DFT results

- Ti2Al5Ag [Amm2]: DFT (r2SCAN) volumetric mass density 4.441 g/cc, mean nearest-neighbour (NN) spacing 2.750 angstrom, cell length a 4.670 angstrom, unit cell dimension b 5.674 angstrom, lattice constant c 9.553 angstrom, average nearest-neighbor distance around Ag (CN = 12) 2.821 angstrom
- Se₄SnTi [P222₁, orthorhombic]: PET-MAD-S 1.6 (machine-learned potential) heat of formation -0.71 eV atom⁻¹
- Al₂MgS₄ [R3̄m, rhombohedral]: PET-OMat-S+D3(BJ) (machine-learned potential) heat of formation -1.27 eV atom⁻¹
- AgC₂SnZr₄ [P6̄m2, hexagonal]: MACE-MPA-0 (machine-learned potential) compression modulus 133 GPa
- Al₄CdO₈Zn [C2/m, monoclinic]: HISS cell volume per atom 9.9 Å³ per atom
- Ba₂O₆TlV [Fm3̄m, cubic]: DFT (PBEsol) (remark: doubtful) hole effective mass m_h* harmonically averaged over directions 1.405 mₑ
- Se₂SnTe₂W [P3m1, trigonal]: r2SCAN+rVV10 electronic DOS in a window of about ±0.2 eV centered on the Fermi energy 0.272 states/eV per atom
- SiSn [Cm, monoclinic]: DFT (r2SCAN) cell volume per atom 21.7 Å³ per atom
- CoNZn₃ [P4/mmm, tetragonal]: DFT (r2SCAN) heat of formation 0.29 eV atom⁻¹
- NO₃Tl [R3m, rhombohedral]: DFT (PBEsol) (remark: doubtful) lattice constant c 9.648 angstrom
- La₂P₂PdPt [P6̄m2, hexagonal]: DFT (PBEsol) heat of formation -1.38 eV atom⁻¹
- As₃La₆P [Cm, monoclinic], +1% [100] uniaxial strain: SevenNet-0 (machine-learned potential) energy difference ΔE with respect to the unstrained lattice 0.290 meV per atom, σ (uniaxial, tension positive) 0.295 GPa
- CoPtSi₂Sr₂ [P4̄m2, tetragonal]: DFT (PBEsol) lowest optical phonon frequency at Γ (imaginary shown as negative) 95.80 cm-1
- PtCd2 [Fm-3m]: DFT (LDA) calculated bandgap 0.00 eV
- MgZnC2N4 [R-3m], 1 + 1 superlattice: DFT (PBEsol) cell volume per atom 10.7 Å³ per atom
- Ir₂ZnZr [P4/mmm, tetragonal], biaxial ε_∥ = +1.5%, (110) plane: DFT (PBEsol) lowest optical phonon frequency at Γ (imaginary shown as negative) 112.6 cm-1